{"formula": "C32H22Cd2N6O14", "sg": "P-1", "xc": "DFT-HSE06", "computed layer band gap [eV]": 4.10}
{"formula": "MgGeF4", "sg": "C2", "xc": "DFT-HSE06", "computed layer band gap [eV]": 6.64}